DFT results

## atomic H adsorbed on Ru/Si-terminated CsCl-type RuSi(110) precovered with 16.5 Ru per nm², 0.97 nm² surface supercell
rev-vdW-DF2 results
remark: the program warned about an electronic state
d(H_ads–Ru_surf), shortest: 1.84 Å